Computed values

interstitial B at the Σ5 (310)[001] symmetric tilt grain boundary in CsCl-type NiAl, 1.29 solute atoms per nm²
functional: RPBE
remark: not checked against measurements
E_seg (best site, relative to the matching site in bulk NiAl, negative if bound): -3.10 eV